First-principles data

HSE06 hybrid DFT gives the (001) surface of BaH4O2Br2 (C2/c) (15.2 Å film) a calculated E_g^dir of 5.598 eV.

r2SCAN+D3(BJ) gives a 2D form of Li2TeI6 (No. 148) (2-layer slab) a calculated E_g^dir of 2.311 eV.

HSEsol gives a sheet of PtS2 (R-3m) (3 layers) a calculated E_g^dir of 2.083 eV and a hole eff. mass (directional harmonic avg.) of 0.849 m₀.

mBEEF gives a film with its surfaces parallel to the (010) planes of BeZnTe2 (thickness ≈ 8 Å, indexed as {11-20} in the underlying hexagonal cell, S substituted for the outermost Te) a calculated E_g^dir of 3.170 eV.

In experiments on Ga2O3 (R-3c), the smallest direct gap is 5.3 eV (α (corundum)). HSE06 hybrid DFT predicts that α-Ga2O3 (R-3c) has a calculated E_g^dir of 4.886 eV.

HSE06 hybrid DFT gives a (100)-oriented Ag3PTe4 surface (No. 31) (8.6 Å thick) a calculated E_g^dir of 1.915 eV.

HSE06 hybrid DFT predicts that a (100)-oriented Cu2InAlSe4 surface (No. 121) (14.2 Å thick) has a calculated E_g^dir of 1.335 eV.

rVV10 gives a 2D form of GaAlSeS (No. 156) (4-layer slab) a calculated E_g^dir of 0.783 eV.

HISS gives Zn3STe2 (No. 44) a calculated E_g^dir of 2.361 eV.

r2SCAN meta-GGA gives the (11-20) surface of Rb4SSe (R-3m) (5.5 Å film) a calculated E_g^dir of 2.052 eV.

HSE06 hybrid DFT predicts that a (100)-oriented Pb3Sn2SSe4 surface (No. 139) (4.2 Å thick) has a calculated E_g^dir of 2.055 eV.

When bulk CdS (wurtzite, P63mc) is measured, the band gap is 2.45 eV. r2SCAN meta-GGA gives the (101) surface of CdS (cadmium sulfide) (No. 136) (10.7 Å thick) a calculated E_g^dir of 2.056 eV.

HSE06 hybrid DFT predicts that the (100) surface of Rb2CuAuCl6 (I4/mmm) (7.0 Å film) has a calculated E_g^dir of 2.074 eV.

HSE06 hybrid DFT gives a (100)-oriented Sn3Ge2Si surface (No. 119) (4.3-Å-thick slab passivated with hydrogen) a calculated E_g^dir of 2.281 eV.

HSE12s gives a 2D form of Sb6S4Se2Te3 (No. 8) (2-layer slab) a calculated E_g^dir of 0.682 eV and a hole eff. mass (directional harmonic avg.) of 0.547 m₀.

r2SCAN+D3(BJ) gives a 2D form of kaolinite (H4Al2Si2O9) (layer number N = 1) a calculated E_g^dir of 5.246 eV.

HSE12s+SOC gives a (010)-oriented La3ScO6 surface (No. 38) (9.3 Å thick) a calculated E_g^dir of 3.892 eV.

HSE06 hybrid DFT gives a (11-20)-oriented BeHgZn2S4 surface (No. 160) (7.5 Å thick) a calculated E_g^dir of 2.948 eV.

In the lab, bulk ZnMoO4 (wolframite, P2/c) shows a band gap of 3.22 eV. HISS gives a 2D form of ZnMoO4 (zinc molybdate) (No. 15) (2-layer slab) a calculated E_g^dir of 5.063 eV.

rSCAN predicts that RhAsP (No. 4) has a calculated E_g^dir of 0.667 eV.

r2SCAN+rVV10 predicts that Cu2CrS4 (No. 121) has a calculated E_g^dir of 0.726 eV.

r2SCAN meta-GGA gives Mg2Cd3S5 (Imm2) a calculated E_g^dir of 2.211 eV.

HSE06 hybrid DFT predicts that a (100)-oriented Cd6SSe4Te surface (No. 5) (19.4 Å thick) has a calculated E_g^dir of 1.840 eV.

HISS+SOC gives ScAgTe2 (No. 160) a calculated E_g^dir of 1.942 eV.

HSEsol predicts that the (100) surface of Sc2GeTe4 (I-4m2) (5.8 Å film) has a calculated E_g^dir of 1.835 eV.

HSE12s predicts that a (10-11)-oriented SrMg2P2O8 surface (No. 147) (7.8 Å thick) has a calculated E_g^dir of 6.296 eV.

DFT (PBEsol) gives the (110) surface of KNa4I5 (I4/mmm) (9.8 Å film) a calculated E_g^dir of 3.712 eV.

r2SCAN meta-GGA predicts that a 2D form of Ge3S2I2 (No. 12) (layer number N = 1) has a calculated E_g^dir of 1.361 eV.

HSE06 hybrid DFT predicts that Cd6SSe5 (No. 65) has a calculated E_g^dir of 1.175 eV.

HSE06 hybrid DFT predicts that a (100)-oriented AgZn2GaS4 surface (No. 121) (13.7 Å thick) has a calculated E_g^dir of 2.423 eV.

HSE12s predicts that K2HSBr (No. 11) has a calculated E_g^dir of 4.593 eV.

r2SCAN+rVV10 gives a (010)-oriented InGaNAs surface (No. 8) (3.7 Å thick) a calculated E_g^dir of 1.873 eV.